Calculated properties

At the r²SCAN + Landauer transport level, the Σ35 (513)[11-2] symmetric tilt grain boundary in fcc Rh (remark: this method missed its lab check) shows a RA of 0.373 fΩ m², a mean reflection coefficient for electrons of 46.6 % and a G/A (Landauer) of 1.249 ×10¹⁵ S/m².
According to PBE0-D3(BJ)/SMD//B3LYP-D4 with no outer waters, the aqueous conversion of [Zr(CO3)(OH)2(H2O)3] (pentagonal bipyramidal, singlet, ligand bound by 2 O) to [Zr(CO3)(OH)2(H2O)2] (trigonal prismatic, singlet, ligand bound by 2 O) (balanced by liquid water; ligand, in any protonation state: carbonate) (remark: not checked against measurements) has a standard-state Gibbs free energy change (25 °C) of 12.9 kJ/mol.
According to ωB97M-V//ωB97X-D3(BJ), the vapor-phase conversion of RhCl(CO) into RhH(OH)Cl(CO) via H$_2$O oxidative addition (remark: this method missed its lab check on transition metals' reaction enthalpies) has a heat of reaction ΔH at 298 K of 10.7 kJ/mol, a reaction Gibbs free energy (T = 100 °C, p = 1 bar) of 61.1 kJ/mol, a reaction Gibbs free energy (T = 200 °C, p = 1 bar) of 74.3 kJ/mol, a reaction Gibbs free energy (T = 300 °C, p = 1 bar) of 87.3 kJ/mol and a reaction Gibbs free energy (T = 400 °C, p = 1 bar) of 100.1 kJ/mol.
According to B2GP-PLYP-D3(BJ)//ωB97X-D3(BJ), gaseous WOF4 (name: tetrafluorooxotungsten) (remark: not checked against measurements) has a vertical ionisation energy (VIE) of 14.40 eV, an adiabatic IP of 13.09 eV, an electron affinity at the fixed neutral geometry of 1.75 eV, an AEA of 2.29 eV and a vertical detachment energy (VDE) of the anion of 2.84 eV.